Computed values

crystal, method, remark, result
Li(110) on ZrN(001) (rock salt structure), r2SCAN+rVV10, -, work of separation W_sep 1.60 J/m²; work of adhesion (limited to the metal's work of cohesion) 1.10 J/m²; Young's contact angle 0 deg; interfacial spacing d 2.29 Å
"hexagonal YGa2(11-20) grown on cubic magnesium oxide (100), lattice match 2", r2SCAN+rVV10, this method failed a lab check: work of separation, work of separation W_sep 0.663 J/m²
cubic strontium telluride (100) grown on tetragonal Sr4As2O(001), r2SCAN+rVV10, -, work of separation W_sep 0.978 J/m²; shortest interfacial contact distance 3.14 Å; interface dipole 0.735 eV
cubic hafnium oxide (111) grown on monoclinic vanadium pentoxide (001), r2SCAN+rVV10, -, work of separation W_sep 0.498 J/m²; shortest interfacial contact distance 2.29 Å; interface dipole -0.108 eV